Calculations on an O vacancy with added 2 H near the interface of La-doped HfO2/SiO2 on Si(001) (0.2 Å into amorphous HfO2 from interface 2, the first SiO2/HfO2 interface) with HSE06 (remark: one site in one model; includes a wider rearrangement of the stack; a lower structure may be missing; the passivant doesn't stay bonded at the defect; its depth differs with its charge; not checked against measurements) yield a binding energy (positive if bound) relative to 2 separate atoms of interstitial H 4.2 Å into the amorphous HfO2 (Fermi level at the VBM of Si) of -0.30 eV.